First-principles data

We ran r²SCAN+rVV10 on the reaction As (adatom) + Si (top layer) → As (top layer) + Si (adatom) (incorporation of an adatom) on 2×1-reconstructed clean Si(001) (lateral cell area of 2.36 nm²) and found that its ⟨r⟩ of the As–host bonds with As in the adatom position is 2.40 Å and its average distance from the top-layer As atom to its bonded host neighbors is 2.42 Å. We ran r²SCAN+rVV10 on a neutral As atom on Ge's site in Cl-passivated Ge(001)-(2×1) (lateral cell area of 1.28 nm²) and found that its average As-host bond distance d_avg (surface atomic layer) is 2.55 Å, its mean distance from As in the second atomic layer to its bonded host neighbours is 2.51 Å, its mean length of the As atom's bonds to the host (in the third atomic layer (between the dimer rows)) is 2.52 Å, its mean length of the As atom's bonds to the host (in the third atomic layer (under a dimer row)) is 2.49 Å, its mean length of the As atom's bonds to the host (in the fourth atomic layer (between the dimer rows)) is 2.52 Å and its mean length of the As atom's bonds to the host (in the fourth atomic layer (under a dimer row)) is 2.48 Å.